Simulation summary

Formula, Symmetry, Theory, Result
hexagonal Mo₂Ru₃Ni₃, P-6m2, PET-OMat-S (machine-learned potential), "elastic stiffness coefficient c44 104.7 GPa; VRH Poisson's ratio 0.313; longitudinal wave speed c_L in a polycrystal 6.118 km s⁻¹; speed of sound (shear waves, polycrystal) 3.192 km s⁻¹; elastic Debye temperature θ_D 450.3 K"
tetragonal Hf₈Ru₃Pd, P4/mmm, DFT (PBEsol), ρ_calc 13.99 g/cm3; avg. NN distance r_NN 2.796 Å; a-axis lattice constant 3.228 Å; c-axis length 20.93 Å; average distance from the Hf site to its 14 nearest neighbors 3.078 Å